Simulation summary

ωB97M-V//ωB97X-D3(BJ) run on unimolecular dissociation pathway TeCl(NCO)⁻ → NCO⁻ + TeCl in vacuum (remark: not checked against measurements) finished: 0 K dissociation energy = 1.61 eV